Formula & Symmetry & Theory & Result \\
\hline
Ti3Pd4 & I4/mmm & r2SCAN, harmonic & lowest zone-center optical phonon frequency from r2SCAN (imaginary modes shown as negative) 79 cm-1; ω$_{max}$(Γ) (r2SCAN, no LO-TO splitting) 256 cm-1; lowest cell-doubling phonon frequency (r2SCAN, negative if imaginary) 22 cm-1; wavenumber of the largest imaginary mode at the r²SCAN level (written as negative, 0 if absent) 0 cm-1; phonon cutoff frequency from r2SCAN 287 cm-1; phonon DOS centroid (r2SCAN) 155 cm-1 \\
VHfF$_{6}$ & Fm$\bar{3}$m & harmonic phonons (r2SCAN, with PBEsol+U's Born charges) & lowest zone-center optical phonon frequency from r2SCAN (imaginary modes shown as negative) -11 cm-1; ω$_{max}$(Γ) (r2SCAN, no LO-TO splitting) 651 cm-1; lowest cell-doubling phonon frequency (r2SCAN, negative if imaginary) -9 cm-1; phonon cutoff frequency from r2SCAN 654 cm-1 \\
ZnCa$_{3}$O & Pm$\bar{3}$m & r2SCAN+rVV10, harmonic & lowest zone-center optical phonon frequency from r2SCAN (imaginary modes shown as negative) 104 cm-1; ω$_{max}$(Γ) (r2SCAN, no LO-TO splitting) 294 cm-1; lowest cell-doubling phonon frequency (r2SCAN, negative if imaginary) -39 cm-1; wavenumber of the largest imaginary mode at the r²SCAN level (written as negative, 0 if absent) -39 cm-1; phonon cutoff frequency from r2SCAN 350 cm-1; octahedral rotation mode frequency (r2SCAN, negative means imaginary) -39 cm-1 \\
AlPd$_{2}$MgLa & P4/nmm & r2SCAN, harmonic & lowest zone-center optical phonon frequency from r2SCAN (imaginary modes shown as negative) 54 cm-1; ω$_{max}$(Γ) (r2SCAN, no LO-TO splitting) 297 cm-1; lowest cell-doubling phonon frequency (r2SCAN, negative if imaginary) 25 cm-1; wavenumber of the largest imaginary mode at the r²SCAN level (written as negative, 0 if absent) 0 cm-1; phonon cutoff frequency from r2SCAN 300 cm-1; phonon DOS centroid (r2SCAN) 153 cm-1 \\
Pd2Te & Pnma & r2SCAN+rVV10, harmonic & lowest zone-center optical phonon frequency from r2SCAN (imaginary modes shown as negative) 4 cm-1; ω$_{max}$(Γ) (r2SCAN, no LO-TO splitting) 211 cm-1; lowest cell-doubling phonon frequency (r2SCAN, negative if imaginary) 4 cm-1; wavenumber of the largest imaginary mode at the r²SCAN level (written as negative, 0 if absent) 0 cm-1; phonon cutoff frequency from r2SCAN 211 cm-1; phonon DOS centroid (r2SCAN) 117 cm-1 \\
CuLuO$_{2}$ & R$\bar{3}$m & r2SCAN, harmonic & lowest zone-center optical phonon frequency from r2SCAN (imaginary modes shown as negative) 113 cm-1; ω$_{max}$(Γ) (r2SCAN, no LO-TO splitting) 691 cm-1; lowest cell-doubling phonon frequency (r2SCAN, negative if imaginary) 29 cm-1; wavenumber of the largest imaginary mode at the r²SCAN level (written as negative, 0 if absent) 0 cm-1; phonon cutoff frequency from r2SCAN 742 cm-1; phonon DOS centroid (r2SCAN) 297 cm-1 \\
InB$_{3}$O$_{6}$ & Ibam & r2SCAN, harmonic & lowest zone-center optical phonon frequency from r2SCAN (imaginary modes shown as negative) 92 cm-1; ω$_{max}$(Γ) (r2SCAN, no LO-TO splitting) 1414 cm-1; lowest cell-doubling phonon frequency (r2SCAN, negative if imaginary) -25 cm-1; wavenumber of the largest imaginary mode at the r²SCAN level (written as negative, 0 if absent) -25 cm-1; phonon cutoff frequency from r2SCAN 1542 cm-1 \\
L10 IrTi & - & r2SCAN, harmonic & lowest zone-center optical phonon frequency from r2SCAN (imaginary modes shown as negative) 186 cm-1; ω$_{max}$(Γ) (r2SCAN, no LO-TO splitting) 199 cm-1; lowest cell-doubling phonon frequency (r2SCAN, negative if imaginary) -90 cm-1; wavenumber of the largest imaginary mode at the r²SCAN level (written as negative, 0 if absent) -90 cm-1; phonon cutoff frequency from r2SCAN 352 cm-1 \\
MoHf$_{2}$Si$_{2}$ & P4/mbm & r2SCAN, harmonic & lowest zone-center optical phonon frequency from r2SCAN (imaginary modes shown as negative) 60 cm-1; ω$_{max}$(Γ) (r2SCAN, no LO-TO splitting) 465 cm-1; lowest cell-doubling phonon frequency (r2SCAN, negative if imaginary) 68 cm-1; wavenumber of the largest imaginary mode at the r²SCAN level (written as negative, 0 if absent) 0 cm-1; phonon cutoff frequency from r2SCAN 465 cm-1; phonon DOS centroid (r2SCAN) 233 cm-1 \\
InYEu & P6$_{3}$/mmc & r2SCAN, harmonic & lowest zone-center optical phonon frequency from r2SCAN (imaginary modes shown as negative) 71 cm-1; ω$_{max}$(Γ) (r2SCAN, no LO-TO splitting) 152 cm-1; lowest cell-doubling phonon frequency (r2SCAN, negative if imaginary) -12 cm-1; wavenumber of the largest imaginary mode at the r²SCAN level (written as negative, 0 if absent) -12 cm-1; phonon cutoff frequency from r2SCAN 157 cm-1 \\
ordered In$_{0.5}$Ga$_{0.5}$AlO$_{3}$ & C2/c & r2SCAN, harmonic & lowest zone-center optical phonon frequency from r2SCAN (imaginary modes shown as negative) 55 cm-1; ω$_{max}$(Γ) (r2SCAN, no LO-TO splitting) 890 cm-1; lowest cell-doubling phonon frequency (r2SCAN, negative if imaginary) 62 cm-1; wavenumber of the largest imaginary mode at the r²SCAN level (written as negative, 0 if absent) 0 cm-1; phonon cutoff frequency from r2SCAN 915 cm-1; phonon DOS centroid (r2SCAN) 426 cm-1 \\
AlMn$_{5}$ & P$\bar{3}$m1 & r2SCAN, harmonic & lowest zone-center optical phonon frequency from r2SCAN (imaginary modes shown as negative) 72 cm-1; ω$_{max}$(Γ) (r2SCAN, no LO-TO splitting) 327 cm-1; lowest cell-doubling phonon frequency (r2SCAN, negative if imaginary) 35 cm-1; wavenumber of the largest imaginary mode at the r²SCAN level (written as negative, 0 if absent) 0 cm-1; phonon cutoff frequency from r2SCAN 336 cm-1; phonon DOS centroid (r2SCAN) 179 cm-1 \\